Computed values

When the band of the symmetric Mo-Cl stretch of Cl bonded to Mo (one mode per cell) at the reacting site before the step O-MoCl4* + H2S → O-MoCl3(SH)* + HCl (earlier: MoCl5 binds at O-H and loses Cl as HCl) on low-cristobalite SiO2(101) (single-silanol coverage: 4.9 nm⁻²) (1.6 nm² surface cell) is calculated with r2SCAN+rVV10 (remark: such values missed their lab check in r2SCAN+rVV10), the harmonic wavenumber is 401 cm-1 and the harmonic wavenumber with D in place of H is 402 cm-1.
We ran r2SCAN+rVV10 on the band of the rock of CH2 bonded to C and Ir (mixed with the skeletal bend at C bonded to three C and Ru; one mode per cell) at the reacting site after the step Ru(EtCp)2 → C14H17Ru* + H* (Ru(EtCp)2 dissociates at a C-H bond of an ethyl's CH3) on (2×2)-O/Ir(111), 0.25 ML in fcc hollow sites (1.0 nm² surface cell) (remark: such values missed their lab check in r2SCAN+rVV10; the product may have lower forms) and found that its harmonic wavenumber is 649 cm-1.
We ran r2SCAN+rVV10 on the band of the C-H stretch of CH3 bonded to Al and Mo (the higher in wavenumber of 2 such; one mode per cell) at the reacting site after the step AlMe3 → AlMe2* + Me* on bare Mo(110) (1.1 nm² cell) (remark: such values missed their lab check in r2SCAN+rVV10; the product may have lower forms) and found that its harmonic wavenumber is 3014 cm-1, its anharmonic wavenumber (Morse estimate) is 2883 cm-1 and its harmonic wavenumber with D in place of H is 2192 cm-1.
We ran HSE06 at r2SCAN's lattice on a C-on-As substitution next to a vacant As site in gallium monoarsenide (charge 0, C1 symmetry, local vibrational mode: the 2nd highest of 3) and found that its harmonic wavenumber (64-site cell, one k-point) is 579 cm-1.
When the band of the wag of BH2 bonded to Ge and Si (mixed with the bend of SiH bonded to B and two Si; one mode per cell) at the reacting site after the step BH3(g) → BH2* + H* (at the two atoms of one dimer (bare Si and bare Ge)) on Si(001)-2×1 with adsorbed H on all spectator sites (2.4 nm² surface cell) is calculated with r2SCAN+rVV10 (remark: other bonds also changed, which the equation doesn't show; the product may have lower forms), the harmonic wavenumber is 764 cm-1 and the harmonic wavenumber with D in place of H is 636 cm-1.
When the band of the bend of OH bonded to In and Zr (the highest in wavenumber of 3 such; one mode per cell) at the reacting site after the step O-ZrCl3* + H2O → O-ZrCl2(OH)* + HCl (earlier: ZrCl4 binds at O-H and loses Cl as HCl) on amorphous InGaZnO4 slab bearing 6.9 OH per square nanometer of surface (1.2 nm² surface cell) is calculated with rev-vdW-DF2 (remark: such values missed their lab check in r2SCAN+rVV10; one small patch, and a learned potential made the glass; other bonds also changed, which the equation doesn't show; the product may have lower forms), the harmonic wavenumber is 1072 cm-1.
When the band of the antisymmetric Si-C stretch of CH3 bonded to Si (mixed with the Al-O stretch of OH bonded to two Al; rock of CH3 bonded to Si; 2 modes per cell) at the reacting site before the step O-SiMe3* + ZnEt2 → O-ZnEt* + SiMe3Et (earlier: SiMe3(NMe2) binds at O-H and loses NMe2 as HNMe2) on hydroxylated (0001) surface of α-Al2O3 at a bridging OH coverage of 15.3 nm⁻² (1.4 nm² surface cell) is calculated with rev-vdW-DF2 (remark: such values missed their lab check in r2SCAN+rVV10), the harmonic wavenumber (intensity-weighted mean) is 648 cm-1.
We ran r2SCAN+rVV10 on the band of the skeletal bend at C bonded to O and W (mixed with the skeletal bend at W bonded to four C and four Ru; the higher in wavenumber of 2 such; 2 modes per cell) at the reacting site after the step W(CO)5* → W(CO)4* + CO* (earlier: W(CO)6 dissociates at its bond to CO) on bare Ru(0001) (1.0 nm² cell) (remark: such values missed their lab check in r2SCAN+rVV10; the product may have lower forms) and found that its harmonic wavenumber (intensity-weighted mean) is 503 cm-1.
When a gain peak (mostly the C-H stretch of CH2 bonded to Al and C) in the infrared difference spectrum (after less before, reacting groups only, field normal to the surface, 20 cm-1 line width) of the step O-H* + AlEt3 → O-AlEt2* + C2H6 on hydroxylated monoclinic HfO2(-111), with 2.3 terminal OH and 2.3 bridging OH per nm² (1.3 nm² cell) is calculated with r2SCAN+rVV10 (remark: such values missed their lab check in r2SCAN+rVV10; the product may have lower forms), the harmonic wavenumber is 2896 cm-1.
We ran HSE06 at r2SCAN's lattice on a C-on-O substitution next to a C-on-O substitution in monoclinic zirconium(IV) oxide in P2_1/c, No. 14 (charge +1, at a 3-fold site of O, C1 symmetry, local vibrational mode: the only one, mainly a stretch of C-C) (remark: its lab check passed, but had no case like this) and found that its harmonic wavenumber is 1689 cm-1.
When the band of the antisymmetric N-C stretch of CH3 bonded to N (one mode per cell) at the reacting site after the step N-Hf(NH2)(NMe2)2* + NH3 → N-Hf(NH2)2(NMe2)* + HNMe2 (earlier: Hf(NMe2)4 binds at N-H and loses NMe2 as HNMe2, then NH3 replaces the grafted group's NMe2 with NH2, releasing HNMe2) on β-Si3N4(0001) covered with NH2 (6.0 nm⁻²) and NH (6.0 nm⁻²) (1.5 nm² surface cell) is calculated with r2SCAN+rVV10 (remark: such values missed their lab check in r2SCAN+rVV10; the product may have lower forms), the harmonic wavenumber is 1171 cm-1.
When C on Al's site in wurtzite AlN in P63mc (charge 0, Cs symmetry, local vibrational mode: the highest of 3) is calculated with DFT (r2SCAN), the harmonic wavenumber is 971 cm-1 and the harmonic wavenumber (¹³C in place of ¹²C at the defect's C) is 946 cm-1.
When a B-on-Si substitution next to an O interstitial defect in 4H-carborundum (4H polytype, charge -1, Cs symmetry, local vibrational mode: the highest of 5, shared by the defect's O and B) is calculated with DFT (r2SCAN), the harmonic wavenumber is 1224 cm-1, the harmonic wavenumber (¹⁰B in place of ¹¹B at the defect's B) is 1235 cm-1, the harmonic wavenumber (¹⁸O in place of ¹⁶O at the defect's O) is 1185 cm-1 and the harmonic wavenumber (¹³C in place of ¹²C at a C 1.42 Å from the defect's O) is 1213 cm-1.
We ran DFT (r2SCAN) on a C-on-S substitution next to a vacant S site in tungstenite (tungsten(IV) sulfide) in P6_3/mmc, No. 194 (2H polytype, at the measured lattice, charge -1, Cs but nearly C3v symmetry, local vibrational mode: the 2nd highest of 3, mainly a stretch of W-C) and found that its harmonic wavenumber is 771 cm-1 and its harmonic wavenumber (¹³C in place of ¹²C at the defect's C) is 742 cm-1.
We ran DFT (r2SCAN) on a B-on-Si substitution next to an Y-on-Hf substitution in zircon-type hafnium(IV) silicate (charge 0, Cs symmetry, local vibrational mode: the 2nd highest of 3) (remark: its lab check passed, but had no case like this; may lie within the host's longitudinal optical band) and found that its harmonic wavenumber is 1154 cm-1 and its harmonic wavenumber (¹⁰B in place of ¹¹B at the defect's B) is 1181 cm-1.